Simulation summary

DFT-PBEsol run on hexagonal Ca₃Y₆Cu₅Si₅ (P-6m2, hexagonal) finished: total magnetic moment per atom = 0.00 μ_B/atom
r2SCAN+rVV10 run on tetragonal TlGaTe₂ (I4/mcm, tetragonal) finished: total magnetic moment per atom = 0.00 μ_B/atom
DFT-r2SCAN run on tetragonal NbB₂ (I4₁/amd, tetragonal) finished: total magnetic moment per atom = 0.00 μ_B/atom
DFT-r2SCAN run on Th2C7 (P-3m1) finished: total magnetic moment per atom = 0.00 μ_B/atom
DFT-HSE06 run on PbClF (P-62m) finished: total magnetic moment per atom = 0.00 μ_B/atom
DFT-HSE06 run on orthorhombic La₃GaO₆ (Cmc2₁, orthorhombic) finished: total magnetic moment per atom = 0.00 μ_B/atom
DFT-r2SCAN run on zinc-blende CoO finished: total magnetic moment per atom = 0.00 μ_B/atom
DFT-r2SCAN run on hexagonal ScMg₆AlB₄ (P-6m2, hexagonal) finished: total magnetic moment per atom = 0.00 μ_B/atom